Simulation summary

Compound & Symmetry & Theory & Result \\
\hline
TaAcO$_4$ & #14 & Boltzmann equation in r²SCAN & coherence fraction κ$_C$/(κ$_P$ + κ$_C$) at 600 K from r2SCAN BTE calculations 43.00 %; ratio of maximum to minimum directional lattice thermal conductivity at 600 K from the Boltzmann transport equation with the r2SCAN functional 1.56; minimum over directions of the lattice thermal conductivity κ$_l$ at 600 K from r2SCAN Boltzmann transport 1.23 W m⁻¹ K⁻¹; mean relative spectral width of the phonon modes at 600 K from Boltzmann transport theory at the r²SCAN level 6.80 %; avg. lattice thermal conductivity (LTC) at 600 K with the r2SCAN meta-GGA 1.64 W m⁻¹ K⁻¹ \\
M′-samarium tantalate & - & Boltzmann equation in r²SCAN & coherence fraction κ$_C$/(κ$_P$ + κ$_C$) at 600 K from r2SCAN BTE calculations 12.00 %; ratio of maximum to minimum directional lattice thermal conductivity at 600 K from the Boltzmann transport equation with the r2SCAN functional 1.48; minimum over directions of the lattice thermal conductivity κ$_l$ at 600 K from r2SCAN Boltzmann transport 3.05 W m⁻¹ K⁻¹; mean relative spectral width of the phonon modes at 600 K from Boltzmann transport theory at the r²SCAN level 3.90 %; avg. lattice thermal conductivity (LTC) at 600 K with the r2SCAN meta-GGA 3.84 W m⁻¹ K⁻¹ \\
Al$_6$Yb$_2$SrBa$_6$O$_{18}$ & #58 & Boltzmann equation in r²SCAN & coherence fraction κ$_C$/(κ$_P$ + κ$_C$) at 600 K from r2SCAN BTE calculations 47.00 %; mean relative spectral width of the phonon modes at 600 K from Boltzmann transport theory at the r²SCAN level 5.30 % \\
Ta$_2$HfMg$_3$Nd$_2$La$_2$Ba$_2$O$_{18}$ & #14 & Boltzmann equation in r²SCAN & coherence fraction κ$_C$/(κ$_P$ + κ$_C$) at 600 K from r2SCAN BTE calculations 56.34 %; ratio of maximum to minimum directional lattice thermal conductivity at 600 K from the Boltzmann transport equation with the r2SCAN functional 1.13; minimum over directions of the lattice thermal conductivity κ$_l$ at 600 K from r2SCAN Boltzmann transport 1.29 W m⁻¹ K⁻¹; mean relative spectral width of the phonon modes at 600 K from Boltzmann transport theory at the r²SCAN level 7.76 %; avg. lattice thermal conductivity (LTC) at 600 K with the r2SCAN meta-GGA 1.37 W m⁻¹ K⁻¹ \\